Computed values

Sc2S3, F substituting for S (3-fold site) in a sheet, 1 in 21 by DFT-r2SCAN -> lattice constant a 3.705 Å, z_max − z_min of the atomic positions 5.907 Å, ⟨dNN⟩ (dopant site, 3-fold coordination) 2.236 Å, per-atom area change ΔA/A0 -1.551 %
rhombohedral perovskite lanthanum aluminium oxide, Ni on the Al site, 12.5% Ni substitution by DFT-r2SCAN -> lattice constant a 5.382 Å, c-axis length 13.12 Å, ⟨dNN⟩ (dopant site, 6-fold coordination) 1.942 Å, lattice volume change on a per-atom basis 0.602 %
V2Ta3Nb2C7 in R3m, O on the C site (site 3 of 7), 4.76% O substitution by DFT-r2SCAN -> lattice constant a 3.119 Å, c-axis length 53.07 Å, ⟨dNN⟩ (dopant site, 6-fold coordination) 2.372 Å, lattice volume change on a per-atom basis 0.735 %
Zr6MnSi2 in P-62m by DFT-r2SCAN -> lattice constant a 7.478 Å, c-axis length 3.587 Å
Sc4In3AlN8 in R3m by DFT-r2SCAN -> lattice constant a 3.199 Å, c-axis length 62.06 Å
MgV5Ru6 in Immm by DFT-r2SCAN -> lattice constant a 4.244 Å, cell length b 5.995 Å, c-axis length 12.68 Å, D_calc 9.116 g/cm3, mean nearest-neighbour distance 2.561 Å, minimum atomic pair distance r_min 2.553 Å
L12 AuCu3 in Pm-3m, Bi substituting for Au, 1 in 8 by DFT-r2SCAN -> lattice constant a 3.764 Å, ⟨dNN⟩ (dopant site, 12-fold coordination) 2.735 Å, lattice volume change on a per-atom basis 2.520 %
Ba2Cu6P3 in P-62m by DFT-r2SCAN -> lattice constant a 7.849 Å, c-axis length 4.128 Å
bixbyite In2O3 in Ia-3, Ti substituting for In (site 1 of 2), 1 in 16 by DFT-r2SCAN -> lattice constant a 10.14 Å, ⟨dNN⟩ (dopant site, 6-fold coordination) 2.003 Å, lattice volume change on a per-atom basis -0.538 %
Hf2ZrSnSe8 in P2/m, As on the Se site (site 3 of 4), 1 out of 16 by r²SCAN+D3(BJ) -> lattice constant a 6.565 Å, cell length b 3.764 Å, c-axis length 12.42 Å, ⟨dNN⟩ (dopant site, 3-fold coordination) 2.719 Å, lattice volume change on a per-atom basis -0.450 %
MgIrCoAl in F-43m, Zn on the Co site, 1 out of 8 by DFT-r2SCAN -> lattice constant a 5.975 Å, ⟨dNN⟩ (dopant site, 8-fold coordination) 2.660 Å, lattice volume change on a per-atom basis 1.552 %
thortveitite-type scandium digermanate in C2/m, Li on the Ge site, 1 out of 6 by DFT-HSE06 -> lattice constant a 6.501 Å, cell length b 8.866 Å, c-axis length 4.925 Å, ⟨dNN⟩ (dopant site, 4-fold coordination) 1.974 Å, lattice volume change on a per-atom basis 1.055 %
Au5Sn in R32, Y on the Sn site, 1 out of 4 by DFT-PBEsol -> lattice constant a 5.094 Å, c-axis length 14.41 Å, ⟨dNN⟩ (dopant site, 12-fold coordination) 2.956 Å, lattice volume change on a per-atom basis 0.648 %
γ-titanium monoaluminide in P4/mmm, Rh on the Ti site, 12.5% Rh substitution by DFT-r2SCAN -> lattice constant a 2.822 Å, c-axis length 3.954 Å, ⟨dNN⟩ (dopant site, 12-fold coordination) 2.796 Å, lattice volume change on a per-atom basis -1.913 %
Ba2Pt4InSn in P-3m1 by DFT-r2SCAN -> lattice constant a 4.624 Å, c-axis length 11.20 Å, D_calc 10.32 g/cm3, mean nearest-neighbour distance 2.853 Å, minimum atomic pair distance r_min 2.713 Å
ilmenite lithium metaniobate, Gd on the Nb site, 1 out of 8 by DFT-PBEsol -> lattice constant a 5.329 Å, c-axis length 14.37 Å, ⟨dNN⟩ (dopant site, 6-fold coordination) 2.298 Å, lattice volume change on a per-atom basis 3.842 %